Simulation summary

At the r2SCAN+D4 level, Cs3TeO4F (No. 215) (remark: without LO-TO splitting) shows a highest phonon wavenumber at q = 0 (without LO–TO splitting) of 795 cm-1.
At the r²SCAN level, Fe2MnCo5Al4 (I4/mmm) shows a density of electronic states g(E) within roughly 0.4 eV on either side of the Fermi level of 0.320 states/eV per atom, a spin polarisation near the Fermi level of 14.87 %, an ω_max(Γ) of the simulation cell of 382.9 cm-1, a largest on-site spin moment of 3.344 μ_B and an energy of mixing ΔE_mix (reference states: FeCo3Al2 and FeMn3Al2, both in space group P4/mmm) of 25.21 meV/atom.
At the HSE06 level, Ga3AlN3As (No. 156) (+3.6% shear strain between [1-100] and [11-20]) shows a density of electronic states g(E) within roughly 0.2 eV on either side of the Fermi level of 0.052 states/eV per atom and a shear stress of 3.026 GPa.
At the PBEsol level, o-HfO2 (No. 29) (-2% uniaxial strain along [010]) shows a lowest ω_opt(Γ) (< 0 if imaginary) of 126.9 cm-1, an orientation-averaged phonon thermal conductivity at room temperature of 12.18 W/(m K) and an average lattice thermal conductivity of the isotopically pure crystal at room temperature of 12.22 W/(m K). As measured, unstrained HfO2 (monoclinic, P21/c) has a thermal conductivity of 1.67 W/(m K) (311 K).
According to LDA, TiZr5N6 (No. 123) has a density of electronic states g(E) within roughly 0.4 eV on either side of the Fermi level of 0.348 states/eV per atom.
At the PBEsol level, Y2C electride (R-3m) (-0.8% biaxial strain in the (0001) plane) (remark: without LO-TO splitting) shows a highest phonon wavenumber at q = 0 (without LO–TO splitting) of 406 cm-1.
According to PBEsol, Co3IrPt8 (No. 12) has a density of electronic states g(E) within roughly 0.4 eV on either side of the Fermi level of 1.172 states/eV per atom, a spin polarisation near the Fermi level of -29.66 %, an arithmetic mean of the Voigt and Reuss shear moduli of 115.2 GPa, an E_Hill of 303.1 GPa, an ω_max(Γ) of the simulation cell of 224.2 cm-1 and a largest on-site spin moment of 1.996 μ_B.
According to PBEsol, TaNi5 (No. 189) (-1.5% uniaxial strain along [0001]) (remark: without LO-TO splitting) has a highest phonon wavenumber at q = 0 (without LO–TO splitting) of 314 cm-1.
At the PET-OMat-S (machine-learned potential) level, HfNiTi2Si4 (Pm) shows a ΔEf of -0.5 eV per atom.
According to SCAN, L12 TiNi3 (No. 221) has a calculated VBM–CBM gap of 0.0 eV.
At the PBEsol+D3 level, InGa2Al3P6 (No. 115) (at 1.5 GPa) shows a calculated VBM–CBM gap of 1.4 eV.
At the DD-RSH-CAM level, Sc3InN4 (No. 139) shows a calculated VBM–CBM gap of 1.7 eV.
At the PBEsol level, Ti3Mo2Pt (P4/mmm) (at 2 GPa) shows a lowest ω_opt(Γ) (< 0 if imaginary) of 70.22 cm-1.
At the LDA level, Ti2TaWN4 (No. 139) (remark: doubtful: it includes the strain energy of another functional's geometry) shows a ΔEf of -1.5 eV per atom.
At the r2SCAN+D3(BJ)-ATM+SOC level, CuAgCdGeTe4 (I-4) shows an energy of mixing ΔE_mix (reference states: Cu2CdGeTe4 and Ag2CdGeTe4, both in space group I-42m) of -0.494 meV/atom.
At the LDA level, La2CdCu (No. 123) shows a ΔEf of -0.2 eV per atom.